DFT results

r2SCAN ΔSCF on r2SCAN+rVV10 geometries gives a surface Hf atom (bonded to 6 O, and to Cl of the adsorbate; 1.3 Å below the adsorbate-free surface's top heavy atom) beside reacted GeCl4 (split into Cl3Ge (on O) and Cl (on Hf)) on amorphous HfO2 surface at a coverage of 6.7 OH per nm² (areal coverage of 0.84 per square nanometer) (remark: its lab check passed, but had no case like this; one small patch, and a learned potential made the glass; its calibration, in a metal, may not carry over; other products may be lower; less sure for a transition metal in a compound) a Hf 4f7/2 BE (vs. E_vac of the adsorbate-free surface, one-point calibration to experiment) of 21.42 eV.